Calculated properties

Within DD-r²SCAN, Mn on Hf's site in HfZrO4 (Pc) (net spin 4 μB at charge -1 and 5 μB at charge -2) (remark: such barriers missed their lab check, and real ones can be far lower) is found to have a classical capture barrier from the configuration-coordinate curves (electron capture at charge -1) of 0.56 eV and a Marcus capture barrier (electron capture at charge -1) of 0.59 eV. A S dopant on an O site (S_O) in ZnGaInO4 (P2/m) (with its cations ordered, on the O site with 1 Ga + 3 In neighbours at a mean 2.15 Å, net spin 1 μB at charge +5 and 0 μB at charge +4, in a metastable form at charge +4) was studied in r2SCAN (remark: it has rearranged away from the named sites; one charge is never the lowest (negative U); an unsure charge correction; one charge would lose its carrier to a band; such barriers missed their lab check, and real ones can be far lower), where its classical capture barrier from the configuration-coordinate curves (hole capture at charge +4) equals 0.69 eV. Interstitial N in beta-Si3N4 (P63/m) (net spin 0 μB at charge -1 and 1 μB at charge -2, in a metastable form at charge -1) was studied in r2SCAN (remark: one charge is never the lowest (negative U); such barriers missed their lab check, and real ones can be far lower), where its classical capture barrier from the configuration-coordinate curves (electron capture at charge -1) equals 0.15 eV and its classical capture barrier from the configuration-coordinate curves (hole capture at charge -2) equals 0.80 eV. Zn on Si's site next to interstitial Fe in diamond cubic Si (Fd-3m) (net spin 4 μB at charge 0 and 3 μB at charge -1) was studied in HSE06 (remark: the carrier changes its orbital on the way; from an extrapolated curve; such barriers missed their lab check, and real ones can be far lower), where its classical capture barrier from the configuration-coordinate curves (electron capture at charge 0) equals 0.20 eV and its classical capture barrier from the configuration-coordinate curves (hole capture at charge -1) equals 2.22 eV. An Al dopant on a Si site (Al_Si) in 4H-SiC (P6_3mc) (on the hexagonal site of Si, net spin 1 μB at charge 0 and 0 μB at charge -1) was studied in DD-r²SCAN (remark: from an extrapolated curve; such barriers missed their lab check, and real ones can be far lower), where its classical capture barrier from the configuration-coordinate curves (hole capture at charge -1) equals 0.03 eV and its Marcus capture barrier (hole capture at charge -1) equals 0.00 eV. A B dopant on a Si site adjacent to a missing O atom (B_Si–v_O) in quartz (SiO2) (P3_221) (net spin 1 μB at charge 0 and 0 μB at charge -1) was studied in HSE06 (remark: the pair isn't bound at some charges; one vibration describes it poorly; such barriers missed their lab check, and real ones can be far lower), where its classical capture barrier from the configuration-coordinate curves (electron capture at charge 0) equals 0.24 eV, its Marcus capture barrier (electron capture at charge 0) equals 0.00 eV, its classical capture barrier from the configuration-coordinate curves (hole capture at charge -1) equals 1.48 eV and its Marcus capture barrier (hole capture at charge -1) equals 0.85 eV. Within DD-r²SCAN, interstitial Si (Si_i) in zinc-blende Si0.5Ge0.5 (an ordered alloy, net spin 0 μB at charge +2 and 1 μB at charge +1) (remark: it has rearranged away from the named sites; one charge is never the lowest (negative U); one vibration describes it poorly; such barriers missed their lab check, and real ones can be far lower) is found to have a classical capture barrier from the configuration-coordinate curves (hole capture at charge +1) of 0.02 eV. A Li dopant on a Hf site (Li_Hf) in m-HfO2 (net spin 0 μB at charge -1 and 1 μB at charge -2, in a metastable form at charge -2) was studied in DD-r²SCAN (remark: one charge is never the lowest (negative U); the carrier changes its orbital on the way; one vibration describes it poorly; from an extrapolated curve; such barriers missed their lab check, and real ones can be far lower), where its classical capture barrier from the configuration-coordinate curves (electron capture at charge -1) equals 0.00 eV and its Marcus capture barrier (electron capture at charge -1) equals 0.03 eV. Within r2SCAN, a Cu dopant on a Ga site (Cu_Ga) in wurtzite GaN (P6_3mc) (net spin 1 μB at charge -1 and 0 μB at charge -2) (remark: such barriers missed their lab check, and real ones can be far lower) is found to have a classical capture barrier from the configuration-coordinate curves (electron capture at charge -1) of 0.07 eV, a Marcus capture barrier (electron capture at charge -1) of 0.07 eV and a Marcus capture barrier (hole capture at charge -2) of 2.24 eV. Within r2SCAN, a Hg dopant on a Ga site (Hg_Ga) in monoclinic Ga2O3 (on the Ga site with 6 O neighbours at a mean 2.00 Å, net spin 1 μB at charge 0 and 0 μB at charge -1) (remark: such barriers missed their lab check, and real ones can be far lower) is found to have a classical capture barrier from the configuration-coordinate curves (electron capture at charge 0) of 0.32 eV and a Marcus capture barrier (electron capture at charge 0) of 0.42 eV. The Ga–vacancy pair (Ga_Ge–v_Ge) in diamond-cubic Ge (Fd-3m) (net spin 0 μB at charge -1 and 1 μB at charge -2) was studied in DD-r²SCAN (remark: the spin is unsure; depends on the cell's size; such barriers missed their lab check, and real ones can be far lower), where its classical capture barrier from the configuration-coordinate curves (electron capture at charge -1) equals 0.56 eV, its Marcus capture barrier (electron capture at charge -1) equals 1.30 eV and its Marcus capture barrier (hole capture at charge -2) equals 1.24 eV. A Zn dopant on a La site (Zn_La) in A-type La2O3 (net spin 2 μB at charge +1 and 1 μB at charge 0) was studied in HISS (remark: the same atoms are lower as another defect; the host also self-traps holes; from an extrapolated curve; such barriers missed their lab check, and real ones can be far lower), where its classical capture barrier from the configuration-coordinate curves (hole capture at charge 0) equals 0.00 eV.